Computed values

formula & space group & system & theory & result \\
\hline
orthorhombic Ti3TaC3 & Cmcm & (010) plane strained biaxially by +1.6%, remaining dimensions unchanged & mBEEF & near-Fermi-level density of states (DOS, window half-width ≈ 0.4 eV) 0.366 states/eV per atom \\
tetragonal W2MnPd9 & P4/mmm & - & r²SCAN+rVV10 & near-Fermi-level density of states (DOS, window half-width ≈ 0.4 eV) 0.649 states/eV per atom; spin polarisation in the vicinity of the Fermi level 47.43 %; highest spin moment of any atom 4.379 μB \\